First-principles data

Crystal; Symmetry; System; Method; Result
rhombohedral YNbCS; R3m, no. 160; -; DFT-PBE; "density of states within about 0.2 eV of the Fermi level 0.274 states/eV per atom; mean Fermi velocity 3.146 10⁵ m/s"
hexagonal Pt₆GeSi₂; P6̄, no. 174; uniaxial ε_[0001] = +2%, ε⊥ = 0; SCAN; density of states within about 0.2 eV of the Fermi level 0.204 states/eV per atom
hexagonal Li₇Mg; P6̄m2, no. 187; biaxial ε∥ = +1.6%, (0001) plane; DFT (LDA); density of states within about 0.2 eV of the Fermi level 0.489 states/eV per atom
tetragonal praseodymium oxychloride (PrOCl); P4/nmm, no. 129; biaxial ε∥ = +3%, (001) plane; DFT-PBE; "density of states within about 0.2 eV of the Fermi level 4.009 states/eV per atom; spin polarisation near the Fermi level 100 %; largest spin moment on one atom 1.958 μB"